Task: estimate the WC result for a neutral vacancy on the oxygen sublattice (V_O) (site 4 of 4) in BaO6PbSn2 (Pmm2) (40-atom cell, from the pure elements) (remark: doubtful: it includes the strain energy of another functional's geometry).
Answer: E_f 3.8 eV

Task: estimate the DFT-LDA result for In3S6Sb (P21/m) (remark: doubtful: it includes the strain energy of another functional's geometry).
Answer: formation energy -0.6 eV/atom

Q: What does HSE12s give for BrF2Rb(11-20) surface (R-3m) (6.8 Å film)?
A: The calculated electronic band gap is 4.9 eV.

Task: estimate the HSE result for Ta3WMo8 (P1).
Answer: average DOS within approximately ±0.4 eV of the Fermi level 0.371 states/eV per atom

Task: estimate the r²SCAN result for Au2Hf (I4/mmm).
Answer: a 3.550 angstrom and unit-cell edge length c 8.697 angstrom
Experimentally, it has a = 3.52 Å (MoSi2 type).

Q: What does GAM give for the (100) surface of Mg2YGa4 (C2/c) (8.1 Å film)?
A: The vacuum work function is 3.8 eV.

Task: estimate the HSEsol result for a (100)-cut slab of Bi2CsF7 (about 7 Å thick (on the ordered crystal's own axes), with H for the outermost F).
Answer: CBM depth below vacuum 2.6 eV

Task: estimate the SevenNet-0 (machine-learned potential) result for Ag3Co5 (Imm2).
Answer: formation energy 0.4 eV/atom